Computed values

At the r²SCAN level, tetragonal Y2ZrIr4Ge3 (P-4m2) shows an interband ε2 (0.5 eV) of 40, an interband ε2 (0.75 eV) of 29, an interband ε2 (1 eV) of 25, an interband ε2 (1.25 eV) of 19, an interband ε2 (1.5 eV) of 13 and an interband ε2 (2 eV) of 14. According to r²SCAN, V4W2Al3C3 (C2/c) has an interband ε2 (3 eV) of 18 and an interband ε2 (5 eV) of 13. At the r²SCAN level, tetragonal ZrNb4Mo5 (P4/mmm) shows an interband ε2 (0.5 eV) of 87, an interband ε2 (0.75 eV) of 44, an interband ε2 (1 eV) of 33, an interband ε2 (1.25 eV) of 30, an interband ε2 (1.5 eV) of 22 and an interband ε2 (2 eV) of 20. According to r²SCAN, VMnPd2 (P4/mmm) has an interband ε2 (0.5 eV) of 38, an interband ε2 (0.75 eV) of 28, an interband ε2 (1 eV) of 22, an interband ε2 (1.25 eV) of 22, an interband ε2 (1.5 eV) of 24 and an interband ε2 (2 eV) of 32. According to r²SCAN, hexagonal Y3Pd13B2 (P6/mmm) has an interband ε2 (3 eV) of 13 and an interband ε2 (5 eV) of 6.0. According to r²SCAN, Sr2Pd5Au12 (R-3m) has an interband ε2 (3 eV) of 12 and an interband ε2 (5 eV) of 4.3. According to r²SCAN, monoclinic Sc6Ge2AsTe3 (C2/m) has an interband ε2 (0.5 eV) of 0.81, an interband ε2 (0.75 eV) of 2.4, an interband ε2 (1 eV) of 6.6, an interband ε2 (1.25 eV) of 12, an interband ε2 (1.5 eV) of 15 and an interband ε2 (2 eV) of 13. At the r²SCAN level, Ca2AuZn7 (P-4m2) shows an interband ε2 (3 eV) of 4.3 and an interband ε2 (5 eV) of 5.2. At the r²SCAN level, orthorhombic CaIn4Ga2 (Cmmm) shows an interband ε2 (0.5 eV) of 110, an interband ε2 (0.75 eV) of 98, an interband ε2 (1 eV) of 63, an interband ε2 (1.25 eV) of 43, an interband ε2 (1.5 eV) of 38 and an interband ε2 (2 eV) of 27. At the r²SCAN level, Zr2Rh6B (Fm-3m) shows an interband ε2 (0.5 eV) of 35, an interband ε2 (0.75 eV) of 36, an interband ε2 (1 eV) of 37, an interband ε2 (1.25 eV) of 17, an interband ε2 (1.5 eV) of 13 and an interband ε2 (2 eV) of 21. At the r²SCAN level, tetragonal Zr2Ni9Sn (P4/mmm) shows an interband ε2 (0.5 eV) of 14, an interband ε2 (0.75 eV) of 41, an interband ε2 (1 eV) of 51, an interband ε2 (1.25 eV) of 42, an interband ε2 (1.5 eV) of 55 and an interband ε2 (2 eV) of 33. According to r²SCAN, tetragonal Sc2IrCu (P4/mmm) has an interband ε2 (0.5 eV) of 45, an interband ε2 (0.75 eV) of 29, an interband ε2 (1 eV) of 22, an interband ε2 (1.25 eV) of 18, an interband ε2 (1.5 eV) of 18 and an interband ε2 (2 eV) of 11. At the r²SCAN level, Y4Ga12Ge (Im-3m) shows an interband ε2 (0.5 eV) of 123, an interband ε2 (0.75 eV) of 69, an interband ε2 (1 eV) of 55, an interband ε2 (1.25 eV) of 61, an interband ε2 (1.5 eV) of 50 and an interband ε2 (2 eV) of 30. At the r²SCAN level, trigonal La2RhPd3In2 (P3m1) shows an interband ε2 (3 eV) of 9.3 and an interband ε2 (5 eV) of 7.0. At the r²SCAN level, orthorhombic SrMg5Si2 (Immm) shows an interband ε2 (3 eV) of 20 and an interband ε2 (5 eV) of 3.7. According to r²SCAN, cubic Ba2ZrVS6 (Fm-3m) has an interband ε2 (3 eV) of 8.7 and an interband ε2 (5 eV) of 4.9. At the r²SCAN level, tetragonal La4GaGe2 (I-42d) shows an interband ε2 (3 eV) of 11 and an interband ε2 (5 eV) of 8.0. According to r²SCAN, tetragonal BaAg2BSe4 (I-42m) has an interband ε2 (0.5 eV) of 17, an interband ε2 (0.75 eV) of 14, an interband ε2 (1 eV) of 6.0, an interband ε2 (1.25 eV) of 3.2, an interband ε2 (1.5 eV) of 3.0 and an interband ε2 (2 eV) of 1.0. According to r²SCAN, SnMo6Se8 (R-3) has an interband ε2 (3 eV) of 16 and an interband ε2 (5 eV) of 12. According to r²SCAN, Y6ZnIn5 (Cmmm) has an interband ε2 (3 eV) of 12 and an interband ε2 (5 eV) of 5.6. According to r²SCAN, hexagonal BaAg2Al3 (P6/mmm) has an interband ε2 (3 eV) of 13 and an interband ε2 (5 eV) of 5.0. According to r²SCAN, ThMgPd2Ge2 (P-3m1) has an interband ε2 (0.5 eV) of 53, an interband ε2 (0.75 eV) of 29, an interband ε2 (1 eV) of 18, an interband ε2 (1.25 eV) of 13, an interband ε2 (1.5 eV) of 11 and an interband ε2 (2 eV) of 12. At the r²SCAN level, La2Ni2Cu3 (C2/m) shows an interband ε2 (0.5 eV) of 70, an interband ε2 (0.75 eV) of 49, an interband ε2 (1 eV) of 39, an interband ε2 (1.25 eV) of 32, an interband ε2 (1.5 eV) of 27 and an interband ε2 (2 eV) of 19. According to r²SCAN, tetragonal La2Pt4AgSi3 (P-4m2) has an interband ε2 (0.5 eV) of 60, an interband ε2 (0.75 eV) of 41, an interband ε2 (1 eV) of 31, an interband ε2 (1.25 eV) of 21, an interband ε2 (1.5 eV) of 17 and an interband ε2 (2 eV) of 12.